According to r²SCAN+U, Cr1 Na1 O7 V2 (space group No. 5) has a quadrupole coupling size (Cr) of 2.95 MHz, a highest NQR line (Cr) of 1.49 MHz, a field gradient Vzz (V) of 4.42 ×10²¹ V/m², a field gradient's asymmetry (V) of 0.60, a quadrupole coupling size (V) of 5.55 MHz and a highest NQR line (V) of 1.15 MHz.
According to r²SCAN+rVV10, N2 Se2 Te1 (space group No. 12) has an electrons per atom (filled shells, N 2p) of 3.0, a band centre from the valence band top (filled shells, N 2p) of -6.28 eV, an electrons per atom (filled shells, Te 5s) of 2.0, a band centre from the valence band top (filled shells, Te 5s) of -11.29 eV, an electrons per atom (filled shells, Te 5p) of 2.8 and a band centre from the valence band top (filled shells, Te 5p) of -4.33 eV.
At the r²SCAN+U level, Cu1 Eu1 O2 (space group No. 166) shows a reflectance (450 nm) of 14 %, a reflectance (550 nm) of 10 %, a reflectance (633 nm) of 9 % and a reflectance (650 nm) of 10 %.
According to r²SCAN+rVV10, C₁₄H₁₀ClNO₂ (space group No. 2) has an electron mass (at 18° from b) of 4.2 m_e, an electron mass (at 12° from [1−11]) of 6.7 m_e and an electron mass (at 12° from the normal to the bc plane) of 18 m_e.
According to r2SCAN, Ca2Ni2Zn3 (space group C2/m) has an interband ε2 (3 eV) of 9.9 and an interband ε2 (5 eV) of 4.0.
At the r2SCAN level, Ca1 O4 Se1 (space group No. 88) shows an electron mass (in the ab plane) of 0.55 m_e and an electron mass (along c) of 0.62 m_e.
According to r²SCAN+rVV10, I1 Te1 V1 (space group No. 11) has an electrons per atom (filled shells, I 5p) of 5.3 and a band centre from the valence band top (filled shells, I 5p) of -3.39 eV.
At the r²SCAN+rVV10 level, C₆H₈N₂O₃S (space group No. 14) shows an electron mass (along a) of 1.1 m_e and an electron mass (along b) of 29 m_e.
According to r²SCAN+rVV10 shifted to the HSE06 gap, Ag1 Bi1 Fr2 (space group No. 63) has a theoretical onset above band gap of 0.64 eV, an onset of direct absorption at 10 per μm of 1.89 eV, a direct absorption at 589 nm of 27 per μm and an efficiency of an ideal solar cell 0.5 μm thick by direct absorption of 15.7 %.
According to r²SCAN+rVV10, Ag6 Br5 Cl1 (space group No. 156) has a hole mass (in the ab plane) of 2.3 m_e.
According to r²SCAN+rVV10, C10H12MnN2O8S2 (space group P21/c) has an electron density of states mass of 5.4 m_e, an effective density of conduction states at 300 K of 3.2e+20 per cm³, a distance to the next conduction band of its spin of 0.00 eV, a distance to the conduction bottom of the other spin of 0.12 eV, a hole mass of 28 m_e and a hole density of states mass of 9.6 m_e.
At the r2SCAN level, In2 Mg5 Si2 (space group No. 64) shows a mean Bader basin volume (Mg) of 7.4 Å³, a mean Bader basin volume (In) of 40.9 Å³ and a mean Bader basin volume (Si) of 35.8 Å³.
At the r²SCAN+rVV10 level, Mg6RhBi2 (space group Immm) shows a reflectance (450 nm) of 52 %, a reflectance (550 nm) of 47 %, a reflectance (633 nm) of 37 % and a reflectance (650 nm) of 35 %.
According to r²SCAN+U, O13 V6 (space group No. 12) has a plasma frequency of 1.30 eV, a rms Fermi velocity of 2.82 ×10⁵ m/s, a resistivity times mean free path of 96.3 ×10⁻¹⁶ Ω m², a lowest plasma frequency of 0.18 eV, a highest plasma frequency of 2.13 eV and a resistivity times mean free path along best axis of 38.2 ×10⁻¹⁶ Ω m².
At the r2SCAN level, Ag2 Cl1 N1 O3 (space group No. 62) shows a mean Bader charge (Ag) of 0.71 e, a mean Bader charge (N) of 0.88 e, a mean Bader charge (Cl) of -0.58 e and a mean Bader charge (O) of -0.57 e.
At the r²SCAN+rVV10 level, SnBi2Te (space group P4/nmm) shows a mean Bader basin volume (Sn) of 26.7 Å³, a mean Bader basin volume (Bi) of 33.6 Å³ and a mean Bader basin volume (Te) of 38.8 Å³.